Computed values

Formula & Case & Functional & Remark & Result \\
\hline
F-exchanged Si(111):H (one H per top Si atom) with 0.9 H per nm² converted to F & 1.15 nm² cell & r2SCAN+rVV10 & this method missed its lab check on level shifts & highest occupied state of the slab's upper half relative to the vacuum level -5.12 eV; CBM of the slab's upper half vs. vacuum -3.83 eV \\
the reaction SiH4* → SiH3* + H* on Si-terminated PtSi(011) (axes b < a < c) & - & RPBE//rev-vdW-DF2 & - & transition-state level on the energy profile, with the gas-phase reactant as zero 0.65 eV \\
amorphous indium zinc oxide (2:1 In:Zn) with one O replaced by N & at an O site originally bonded to In at 2.09 Å, In at 2.22 Å, In at 2.25 Å, Zn at 2.47 Å, Fermi level at the conduction band minimum, against ½N2 and ½O2 & HSE06 (relaxed in HSE06) & a learned potential made the glass; not checked against measurements, and a related check on crystals missed; one site in one model; includes a lasting rearrangement of the glass & E$_{f}$ (q = -1) 3.72 eV \\
the reaction SiCl2OH* → SiCl2* + OH* on Mo/Si-terminated tetragonal MoSi2(110) & - & rev-vdW-DF2 & not checked against measurements & reaction energy at infinite separation of the adsorbed species 0.55 eV \\
P atom at the [1$\bar{2}$10]-axis symmetric tilt grain boundary on the (10$\bar{1}$3) plane of hcp Ru & one solute atom per 0.67 nm² & r²SCAN & only its sign was checked against measurements; the host has moments that may be an artifact & Rice-Wang change in work of separation per solute atom, solute at its most stable site on either fracture surface (negative if embrittling) -2.10 eV; change in work of separation per unit area (solute at its most stable site on either fracture surface) -0.50 J/m2 \\
Σ51 (117)[1-10] symmetric tilt grain boundary in fluorite CoSi2 & - & r²SCAN & may depend on the cell's size & closest Co-Co approach 2.56 angstrom; nearest-neighbor Co-Si distance (shortest) 2.17 angstrom; closest Si-Si approach 2.29 angstrom \\
the gas-phase dissociative electron attachment e⁻ + RuF2(CO)2 → RuF(CO)2⁻ + F & - & ωB97M-V//ωB97X-D3(BJ) & not checked against measurements; unsure, as CCSD(T) disagrees; a ground state's spin is unsure & minimum energy thermochemically required for the reaction at 0 K 0.94 eV \\
bare amorphous InGaZnO4 & surface O atom (bonded to Ga, and to C of the adsorbate; 0.3 Å above the adsorbate-free surface's top heavy atom) beside intact adsorbed C2H4, coverage 0.86 per nm² & r2SCAN+rVV10 & one small patch, and a learned potential made the glass; a bond of the surface opens & bond length d(O-Ga) 1.79 angstrom; O–C bond length to the adsorbate 1.41 angstrom \\
Mo(NH$_{3}$)(CO) adsorbed on the Mo/N-terminated (001) surface of β-Mo$_{2}$N & - & rev-vdW-DF2 & - & net charge of the adsorbed species by Bader analysis -0.02 e; work-function difference between the surface with and without the adsorbate, one adsorbate per 1.08 nm² -0.65 eV; largest harmonic frequency of the adsorbed species 3438 cm-1 \\
GaCl$_{2}$⁺ + OCH$_{2}$CF$_{3}$ + 2e⁻ channel in electron ionization of gas-phase GaCl$_{2}$(OCH$_{2}$CF$_{3}$) & - & r2SCAN-D4//ωB97X-D3(BJ) & not checked against measurements & minimum energy thermochemically required for the reaction at 0 K 11.84 eV \\
hydrolytic cleavage of the Si-Si bond of SiH(SiH$_{3}$)$_{2}$-SiH$_{3}$ in liquid water (cluster model for Si) & 3 further explicit waters, in pure water, an alternative to the lowest path found, direct path with no adduct & LC-ωPBE-D3(BJ)/SMD//B3LYP-D4 & this method missed its lab check & free energy of activation ΔG$_{act}$ (25 °C, max. rise from reactants or any prior minimum) 153.4 kJ/mol \\
MgO in the rock-salt structure & (111) film clamped to the lattice of NbN, space group R-3m, pseudocubic axes a ≤ b ≤ c, single domain at 0 K and fixed strain & PBEsol & not checked against measurements; r2SCAN+rVV10 misses the rise in permittivity seen in real (Be,Mg)O films & large-signal ε$_{r}$ (E ⊥ film plane, ±1 MV/cm) 12.6; through-thickness polarization induced by a 1 MV/cm field 1.02 μC/cm2; energy-storage density W at 1 MV/cm normal to the film 0.51 J/cm³ \\
an isolated pair of neutral Mn and Co atoms & lowest electronic state found, classical scattering by the repulsive part of the potential, by centre-of-mass energy & scalar-relativistic MP2 & not checked against measurements; less sure, as one determinant describes the pair poorly; far from CCSD(T), as second order isn't enough & diffusion cross-section Q⁽¹⁾ at E = 100 eV 2.93 Å²; diffusion cross-section Q⁽¹⁾ at E = 300 eV 1.86 Å²; diffusion cross-section Q⁽¹⁾ at E = 1000 eV 1.02 Å²; diffusion cross-section Q⁽¹⁾ at E = 3000 eV 0.542 Å² \\
F-substituted, OH-terminated amorphous SiO$_{2}$ (rearranged, 1.4 OH nm⁻² replaced) & 1.45 nm² cell & r2SCAN+rVV10 & one patch of a glass that a learned potential made & modification-induced vacuum level shift, measured against the potential deep inside the slab 0.39 eV \\
oxygen interstitial (O_i) in a-In-Ga-Zn-O with In:Ga:Zn = 3:1:2 & at a site where it rests at charge 0 as a peroxide ion, with O bonded to Ga at 1.89 Å, In at 2.25 Å, and O bonded to In at 2.29 Å, In at 2.31 Å & HSE06 & a learned potential made the glass; not checked against measurements, and a related check on crystals missed; the RPA puts such levels lower in energy; one site in one model & (2-/0) CTL below the CBM 0.74 eV \\
layer of atomically adsorbed iodine on the (010) face of NiSi terminated by Ni and Si (indexed with b < a < c) & 1.16 nm² cell & rev-vdW-DF2 & - & work function Φ at 0.9 nm⁻² 4.88 eV; q$_{Bader}$ per adsorbate (average, 0.9 nm⁻²) -0.31 e; work function Φ at 1.7 nm⁻² 4.90 eV; q$_{Bader}$ per adsorbate (average, 1.7 nm⁻²) -0.29 e; work function Φ at 2.6 nm⁻² 4.79 eV; q$_{Bader}$ per adsorbate (average, 2.6 nm⁻²) -0.30 e \\